{"formula": "CuAl4", "sg": "Ccce, No. 68", "xc": "MACE-MPA-0 (machine-learned potential)", "remark": "without LO-TO splitting", "maximum zone-center phonon frequency (no LO-TO splitting) [cm-1]": 314}
{"formula": "AlTaO2Se2", "sg": "Cmmm", "xc": "PW91", "remark": "doubtful: it includes the strain energy of another functional's geometry", "E_form [eV per atom]": -1.48}
{"formula": "Ga4AlP5", "sg": "R3m, No. 160", "case": "[11-20], [1-100] shear strain component = +6.75%", "xc": "vdW-DF-C09", "conduction-band effective mass [m₀]": 0.38}
{"formula": "PtNi2", "sg": "P21/m, No. 11", "case": "ferromagnetic", "xc": "WC", "calculated band gap Eg [eV]": 0.00}